Simulation summary

Task: estimate the PBE+rVV10L result for the (010) surface of Nb2AsP (Imm2) (3.4 Å film) (remark: doubtful: it includes the strain energy of another functional's geometry).
Answer: surface energy σ 2.05 J/m²

Task: estimate the PET-OMat-S (machine-learned potential) result for the (11-20) surface of Hf2CoCuGe2 (R3m) (6.2 Å film).
Answer: surface energy σ 1.83 J/m²

Task: estimate the DFT (PBEsol) result for the (010) facet of InGaAlP3 (Imm2, no. 44) (4.0 Å film).
Answer: surface energy σ 0.68 J/m²

Q: What does DFT (PBEsol) give for the (11-20) facet of CsAsF6 (R-3, no. 148) (3.7 Å film)?
A: The surface energy σ is 0.12 J/m².

Q: What does SevenNet-l3i5 (machine-learned potential) give for the (001) facet of C49 TiSi2 (Cmcm, no. 63) (3.6 Å film)?
A: The surface energy σ is 1.84 J/m².

Task: estimate the r2SCAN meta-GGA result for the (110) facet of MgZn4O5 (I4/mmm, no. 139) (6.4 Å film).
Answer: surface energy σ 0.89 J/m²

Task: estimate the r2SCAN meta-GGA result for the (001) facet of In2MoO6 (P4_2/mnm, no. 136) (14.4 Å film).
Answer: surface energy σ 1.38 J/m²

Q: What does MS2 give for the (11-20) surface of LaAuO2 (R-3m) (7.8 Å film) (remark: doubtful: it includes the strain energy of another functional's geometry)?
A: The surface energy σ is 0.69 J/m².